Computed values

[Zr(C3H2O4)(OH)(H2O)4]⁺(aq), pentagonal bipyramidal, singlet, ligand bound by 2 carboxyl O; ligand, in any protonation state: malonate; B3LYP-D4/C-PCM with 12 explicit outer waters; average Zr–O(carboxyl) bond length 2.116 Å; average Zr–O(hydroxide) bond length 2.011 Å; mean Zr–O(aqua) distance 2.249 Å; number of solute–outer water hydrogen bonds with the solute as donor 8; H-bond count with outer waters (solute as acceptor) 5
OH-covered a-InGaZnO4 with 6.9 OH sites per nm², reaction O-H* + SnBr4 → O-SnBr3* + HBr (first ligand exchange), 1.16 nm² surface cell; r²SCAN+rVV10 (remark: not checked against measurements; one patch of a glass that a learned potential made; other bonds change too); final-state energy with the by-product desorbed, referenced to the isolated reactants -0.51 eV; reaction energy from isolated reactants to adsorbed products (before desorption) -0.92 eV; desorption energy of the gaseous byproduct 0.41 eV
cassiterite (tin(IV) oxide), O vacancy defect neighboring Ga at the Sn position, charge +2, spin 1/2, about Cs symmetry, nucleus: Sn with 6 O at 2.04 to 2.08 Å, 4.7 Å from the atom with the most spin; r²SCAN on HSE06 geometries; local spin population from Voronoi analysis -0.001 electrons
thermal ALD of ZrAl3 on Al-terminated D023-ZrAl3(110) from Zr(CH3O)(MeCp)2(CH3), then AlH3(N(CH3)3), doses: 10 Pa for 2 s then 100 Pa for 10 s, with 5 s purges; a mean-field microkinetic model on RPBE//rev-vdW-DF2 (worse than guessing on published processes) (remark: this model missed its lab check; the model has no sink for the precursor's carbon, so any that stays limits growth; the cycles deposit an excess of the co-reactant's metal; the co-reactant alone keeps depositing its own metal); net Al deposition per ALD cycle at 400 °C 5.9e+06 atoms/nm²; net Zr deposition per ALD cycle at 400 °C 0.00 atoms/nm²
4H-carborundum, interstitial F neighboring Mg at the Si position, 4H polytype, charge 0, spin 1/2, on the quasi-cubic site of Si, about Cs symmetry, nucleus: C with 4 Si at 1.87 to 1.90 Å, 2.8 Å from the atom with the most spin, mean of 2 alike; r²SCAN on HSE06 geometries (remark: in a test radical the isotropic part was over 25% off the all-electron value); A_iso(¹³C) 15.8 MHz; ¹³C anisotropic hyperfine parameter b (A∥ = a + 2b) 5.77 MHz
oxygen vacancy in amorphous indium–tin oxide (In:Sn atomic ratio 1:1), site-averaged, EF at the CBM, relative to ½O2; DD-PBE0 (remark: a learned potential made the glass; not checked against measurements); formation energy at charge +2 2.79 eV
amorphous In-Ga-Zn oxide (In:Ga:Zn = 1:2:1), O atom (neighbours Zn at 1.88 Å (which has 4 O), Zn at 1.96 Å (3 O), Ga at 1.98 Å (6 O), Zn at 2.09 Å (4 O); 2.62 Å from the defect) at interstitial H (charge -1; as H on metal; nearest metals Zn at 1.6 Å, Zn at 1.8 Å, Zn at 2.9 Å, In at 3.3 Å and Ga at 3.5 Å); r²SCAN (remark: such values missed their lab check; a learned potential made the glass; usually not the lowest form at this charge; includes a lasting rearrangement of the glass); ¹⁷O NMR quadrupolar coupling parameter C_Q 2.44 MHz; quadrupolar asymmetry 0.33
an O vacancy near the interface of HfO2 on Si(001), 1.1 Å into the amorphous HfO2 from interface 1, the upper (001) face of Si against HfO2, total charge 0, reaction: the O vacancy + H2 → 2 H on its cations; r²SCAN (remark: one path at one site in one model; the bonds that change differ from those named; more than one step, with one saddle converged; the reactants have a lower arrangement; only H's modes are counted; not checked against measurements); change in forward barrier height due to zero-point energy, for hydrogen -0.053 eV; zero-point energy correction to the forward activation energy, with deuterium -0.038 eV; ZPE correction to the reverse activation energy (H) -0.060 eV; ZPVE correction to the reverse reaction barrier with D -0.042 eV; ZPE correction to the reaction energy (H) 0.006 eV; zero-point energy correction to the reaction energy, with deuterium 0.005 eV
MgCp2 adsorbed on bare RuAl(110), molecular adsorption, coverage 1.00 nm⁻²; r²SCAN+rVV10 (remark: partly dissociated, with a bond stretched by over 18%; at best metastable, as a reacted form is lower in r2SCAN+rVV10); length of the shortest adsorbate-to-surface Mg-Al bond 3.01 Å; largest change in Mg–C bond distance upon adsorption 1.522 Å; largest C-C bond length change upon adsorption 0.026 Å; largest change in C–H bond distance upon adsorption 0.026 Å
isolated slab with 6 metal-atom layers built from bulk ferroelectric Pca21 Hf0.5Zr0.5O2 in the (100) orientation, polarization along c, Hf and Zr in alternating planes, 1×2 cell, clean surfaces, 1 Ba substituting for Hf and 1 O vacancy per 51 Å² cell, dopants in the central layers; r²SCAN+rVV10 (remark: not checked against measurements; its sign can depend on which middle layer the dopants took); Δ(ΔE_vac) on doping (higher minus lower vacuum-level face of the undoped film) -0.86 eV
α-cristobalite SiO2(101) with 4.9 single silanols per nm², C atom (bonded to 3 H and C; one of 6 alike) of intact adsorbed La(iPrCp)3, coverage 0.61 per nm²; HSE06 ΔSCF on r²SCAN+rVV10 geometries (remark: not checked against measurements); core-level C 1s binding-energy shift (relative to C bonded to 3 H and C in gaseous La(iPrCp)3, a mean over 6 such atoms) -0.41 eV
amorphous Ga-Zn oxide (Ga:Zn = 1:5), O atom (bonded to 4 Zn; 3.28 Å from the defect) at interstitial H (charge -1; as H on metal; nearest metals Zn at 1.7 Å, Ga at 1.8 Å, Zn at 2.2 Å, Zn at 3.0 Å and Zn at 3.1 Å); LAK on r²SCAN geometries (remark: such values missed their lab check; a learned potential made the glass; usually not the lowest form at this charge; the sign means little, as η is near 1); ¹⁷O NMR quadrupolar coupling parameter C_Q -2.09 MHz
vacant O site with 2 N occupying 2 adjacent O sites, near the amorphous La2O3/amorphous SiO2 interface, at a depth of 1.8 Å in amorphous La2O3 from interface 1; HSE (remark: one site in one model; the defect moves or rebonds away from this site; a lower structure may be missing; involves a charge at which two N have bonded as N2 or its anion; includes a wider rearrangement of the stack; an unsure charge correction; not checked against measurements); energy of the passivating reaction with atom exchange against N2 and O2 molecules (negative when exothermic), Fermi level mid-gap in amorphous La2O3 6.73 eV
additional F atom in a-Ta50C25N25, mean across supercells, quantum tunneling not included; PBEsol + harmonic transition-state theory on rescaled r²SCAN geometries and vibrations (remark: not checked against measurements; a site's energy may be too low, if the glass itself settled; a most stable site has a host atom moved to another place, and a lower one may have been missed; an unconverged hop may be higher; the glass itself settled at a site, which makes this unsure; for H in metallic glasses such barriers are mostly above the measured ones; a learned potential made the glass; may be off by several orders of magnitude); log10 of the diffusion coefficient in m²/s at 25 °C -54.8; log10 of the diffusion coefficient in m²/s at 100 °C -45.2; log10 of the diffusion coefficient in m²/s at 400 °C -28.1
amorphous Ga-Zn oxide (Ga:Zn = 1:1), Ga atom (bonded to 4 O; 3.46 Å from the defect) at an O vacancy (charge 0; the missing O was bonded to 2 Ga and 1 Zn; nearest metals Ga at 1.6 Å, Zn at 1.7 Å, Ga at 2.8 Å, Zn at 3.0 Å and Ga at 3.2 Å); r²SCAN (remark: not checked against measurements; a learned potential made the glass; with the core hole its sign may differ); initial-state chemical shift of the Ga 1s binding energy from its mean in the defect-free film 0.12 eV; defect-induced initial-state shift in the Ga 1s binding energy of the same atom -0.11 eV
a-InGaZnO (In:Ga:Zn = 3:1:1), O atom (bonded to 3 In and 1 Zn; 2.66 Å from the defect) at an O vacancy (charge +2; the missing O was bonded to 4 In; nearest metals In at 2.2 Å, In at 2.5 Å, In at 2.6 Å, In at 2.7 Å and In at 3.1 Å); r²SCAN (remark: not checked against measurements; a learned potential made the glass; without the cell's charged background, about 0.2 eV higher per unit of positive charge; with the core hole its sign may differ); initial-state chemical shift of the O 1s binding energy from its mean in the defect-free film 0.94 eV; defect-induced initial-state shift in the O 1s binding energy of the same atom 0.42 eV
amorphous In-Ga-Zn oxide (In:Ga:Zn = 2:1:3), H atom (neighbours Zn at 1.73 Å (which has 3 O), In at 2.41 Å (5 O); nearest O at 2.80 and 2.81 Å) at an O vacancy holding one H (charge +1; as H on metal; the missing O was bonded to 2 In and 2 Zn; nearest metals Zn at 2.0 Å, In at 2.3 Å, In at 2.3 Å, Zn at 3.0 Å and Zn at 3.1 Å); LAK on r²SCAN geometries (remark: such values missed their lab check, which had only other elements; a learned potential made the glass); ²H quadrupole coupling constant C_Q 0.041 MHz; quadrupolar asymmetry 0.20
additional F atom in a-Ru72B28, strongest binding site in one cell, Ru neighbor distances 2.11/2.13/2.25/2.57 Å; r²SCAN (remark: a most stable site has a host atom moved to another place, and a lower one may have been missed; a learned potential made the glass); lowest of the three local vibrational mode (LVM) frequencies of F in the frozen host 200 cm⁻¹; second-highest of the three vibrational frequencies of F in the frozen host 295 cm⁻¹; highest of the three F vibrational frequencies with host atoms fixed 358 cm⁻¹
pristine p(2×2)-reconstructed Si(100) with buckled dimers, C atom (bonded to 3 H and N; one of 4 alike) of intact adsorbed Zr(NEtMe)4, θ = 0.42 nm⁻²; HSE06 ΔSCF on r²SCAN+rVV10 geometries (remark: not checked against measurements; partly dissociated, with a bond stretched by over 18%); ΔEB C 1s relative to Zr(NEtMe)4 in the gas phase, C with 3 H and N neighbours, averaged over 4 atoms 0.06 eV
HfZrO4 [Pc], Sc on Hf's site next to a vacancy of O, on the O site with 2 Hf + 1 Zr neighbours at a mean 2.11 Å, net spin 1 μB at charge -2 and 0 μB at charge -3, in a metastable form at charge -2; HSE (remark: the pair isn't bound at some charges; the host also self-traps holes; such energies were too low in their lab check); photon energy of vertical emission on hole capture at charge -3, if radiative 4.23 eV
hydroxylated monoclinic HfO2(-111), with 2.3 terminal OH and 2.3 bridging OH per nm², band of the Al-O stretch of OH bonded to Al and Hf (mixed with the bend of OH bonded to Al and Hf; one mode per cell) at the reacting site after the step O-H* + AlMe3 → O-AlMe2* + CH4, 1.3 nm² cell; GGA-PBEsol (remark: such values missed their lab check in r2SCAN+rVV10; the product may have lower forms); ν̃_harm 593 cm⁻¹
hydroxylated α-Al2O3(0001), with 15.3 bridging OH per nm², C atom (in a molecule with no bond to the surface; bonded to 2 C; one of 2 alike) of intact adsorbed 3-hexyne, coverage 0.73 per nm²; r²SCAN on r²SCAN+rVV10 geometries; ground-state QTAIM charge of C -0.51 e; C Bader charge (core-hole state, incl. hole charge) -1.29 e; adsorbate's uptake of Bader electrons in response to core ionisation (overstates the charge transfer) 0.08
product-side complex of the gas-phase protolysis Sn(N(CH3)2)4 + N2H4 = Sn(N(CH3)2)3(NH2NH) + HN(CH3)2, 2S+1 = 1; ωB97X-D3(BJ); distance between the Sn and N atoms whose bond is broken in the reaction 2.44 Å; Sn-N MBO (bond broken on reaction) 0.36; distance between the H and N atoms whose bond is broken in the reaction 2.66 Å; H-N MBO (bond broken on reaction) 0.00; r(Sn–N) for the bond made in the reaction 2.04 Å; Mayer bond order (MBO) of the Sn–N bond created during the reaction 0.91
Pd_Al substitutional defect at the (112) symmetric [1-10]-tilt grain boundary in θ-CuAl2, substitutional at the most compressed Al site, one solute per 0.83 nm²; r²SCAN (remark: not checked against measurements); E_seg vs. substitutional solute in bulk CuAl2 (E_seg < 0: segregation favored) -0.75 eV
a free-standing (-111) film of 6 cation layers cut from monoclinic (P21/c) Hf0.5Zr0.5O2, Hf and Zr in alternate planes, bare, doped with 2 Lu for Hf and 1 O vacancy per 44 Å² cell, dopants in the outermost cation layer; r²SCAN on r²SCAN+rVV10 geometries (remark: the same calculation in r2SCAN+rVV10 missed its lab check); Lu segregation energy relative to the film center, negative when favorable -0.830 eV per Lu
O2(ads) → 2 O(ads) on Rh(211) covered with 2.8 CH2CHCH2 nm⁻², 1.07 nm² surface supercell; harmonic transition-state theory on optB88-vdW//rev-vdW-DF2 (remark: the same calculation in rev-vdW-DF2 missed its lab check on clean surfaces' barriers; the layer rearranges into a higher form than its reference, and a lower one may exist); log10 of the site-normalized backward rate constant in s⁻¹ at unit coverages, 300 °C -7.2
bcc W Σ5 (310)[001] symmetrical tilt grain boundary containing Si, interstitial, 3.15 solute atoms/nm²; LAK + Landauer transport (remark: the same calculation in r2SCAN missed its lab check on pure metals' clean boundaries; the solute changed the boundary's structure; the functionals differ widely on the added resistance; may not be converged); solute-induced increase in specific grain boundary resistance -0.13 fΩ m²; resistance-area product 1.15 fΩ m²; average reflection probability R 46.9 %; Landauer–Büttiker conductance per unit area 0.4070 ×10¹⁵ S/m²
reactant-side complex (gas-phase protolysis, TiI4 + PH3 → Ti(PH2)I3 + HI), 2S+1 = 1; PBE0-D3(BJ)//ωB97X-D3(BJ) (remark: not checked against measurements); enthalpy at 298 K with respect to the infinitely separated reactants -41.5 kJ mol⁻¹
initially clean TiN(100) in which N is replaced by 3 F, 1.4 per square nanometre, recoil ejection of Ti from the surface, kick along the outward normal to Ti, 4 Ti-N and 1 Ti-F bonds to the surface, 2.04 Å below the highest atom, 0.71 nm² cell at 0 K, one trajectory at 9.235 eV recoil; r²SCAN molecular dynamics; kinetic energy of the titanium atom's motion normal to the surface at 8.86 fs into the trajectory 8.07 eV; kinetic energy of the titanium atom's motion normal to the surface at 18.52 fs into the trajectory 7.06 eV; kinetic energy of the titanium atom's motion normal to the surface at 27.3 fs into the trajectory 5.69 eV; kinetic energy of the titanium atom's motion normal to the surface at 39.45 fs into the trajectory 3.93 eV; kinetic energy of the titanium atom's motion normal to the surface at 54.19 fs into the trajectory 2.65 eV; kinetic energy of the titanium atom's motion normal to the surface at 68.17 fs into the trajectory 2.13 eV
ferroelectric lithium metatantalate, Ce at the Li position; r²SCAN with HSE06 band edges (remark: not checked against measurements); ZPL position for hole capture by a center of charge +2 3.12 eV; relaxation energy E_rel (hole capture, initial charge +2) 0.85 eV; mean energy of the phonons coupled to hole capture by a centre of charge +2 68 meV; lower bound on the Huang–Rhys factor S for hole capture in charge state +2 12.5; classical barrier ΔEb for non-radiative hole capture in the +2 charge state 1.52 eV; PL band width W(300 K) for hole capture by the +2 state 0.61 eV
a-InGaZnO (In:Ga:Zn = 4:1:1), O atom (neighbours Ga at 1.93 Å (which has 4 O), In at 2.11 Å (5 O), In at 2.13 Å (5 O), In at 2.24 Å (6 O)), defect-free quenched configuration #5; r²SCAN ΔSCF (remark: not checked against measurements; a learned potential made the glass); XPS chemical shift ΔEb of the O 1s level relative to its mean in the defect-free film 0.92 eV
rutile GeO2 (P42/mnm) with F at 2.08% of the O positions and a dopant density of 1.5 × 10²¹ /cm³, periodic neutral impurities, r2SCAN lattice of the undoped host, spin-orbit coupling neglected; HSE06 on r²SCAN geometries (remark: not checked against measurements); free electrons per dopant 1; theoretical undoped band-gap energy Eg0 3.720 eV